Calculations on CdPt₅ in P4/mmm, No. 123 with GGA-PBEsol (remark: without LO-TO splitting) yield a highest zone-center phonon of 188 cm⁻¹.
Calculations on hydrogen in P6₃/mmc, No. 194 (at 2 gigapascals) with HSE06+D3 (remark: without LO-TO splitting) yield a highest zone-center phonon of 4411 cm⁻¹.